Simulation summary

Compound  Space group  System  Theory  Remark  Result
β-manganese monoboride  -  -  r2SCAN + SOC  -  Mn orbital magnetic moment (spin quantization axis along b) 0.023 Bohr magnetons; Mn orbital moment for magnetization along the a axis 0.021 Bohr magnetons
TiGe2O6  C2/c, monoclinic  vanadium substituting for Ti  r2SCAN with HSE06 band edges  further charges may be stable  classical barrier for nonradiative hole capture in charge state 0 0.62 eV